First-principles data

KRuO3 [Pm-3m] by PET-OMat-S (machine-learned potential) => volume 12.0 Å³/atom
Al1 F1 Te1 [P-1] by LDA => calculated smallest direct gap 2.089 eV
Bi2 Ge2 Se5, two-dimensional (2D) nanosheet, in-plane strain: +1%, biaxial by TPSS => calculated band gap 0.62 eV
Ba2 Fe1 O6 Pt1 [Fm-3m], +1.6% biaxial strain in (110), no Poisson relaxation by r²SCAN => density of states within about 0.2 eV of the Fermi level 0.344 states/eV per atom, spin polarisation near the Fermi level -94.27 %, largest spin moment on one atom 3.967 μB, energy relative to the unstrained cell 6.936 meV/atom, mean in-plane stress, positive in tension 5.540 GPa
Ac2O3 [P-3m1], -3% biaxial strain in the (0001) plane by HSE => calculated smallest direct gap 5.316 eV, hole mass (harmonic mean over directions) 1.049 m_e, energy relative to the unstrained cell 24.52 meV/atom, mean in-plane stress, positive in tension -7.402 GPa
L10 TiRh by r²SCAN => bulk modulus 206 GPa
BaSr2AlO4F [I4/mcm], -2.4% biaxial strain in the (110) plane, other dimensions held by r2SCAN+D3(BJ)-ATM => hole mass (harmonic mean over directions) 1.787 m_e, energy relative to the unstrained cell 14.36 meV/atom, mean in-plane stress, positive in tension -6.911 GPa
C16H22O8 [P-1], at p = 3 GPa by LDA => mean electron mass 6.06 m_e